First-principles data

- Ti4MoB2As (I4/mcm): the RPA on formation and cohesion (on PBEsol's orbitals) RPA cohesive energy 5.52 eV per atom
- LiYZr2O6 (Pmc21): the RPA on formation and cohesion (on PBEsol's orbitals) RPA cohesive energy 6.67 eV per atom
- defect wurtzite C2HN3: the RPA on formation and cohesion (on PBE's orbitals) RPA cohesive energy 4.80 eV per atom, compound formation energy from RPA total energies 0.33 eV per atom
- Zr2Ag (I4/mmm): the RPA on formation and cohesion (on PBEsol's orbitals) RPA cohesive energy 5.01 eV per atom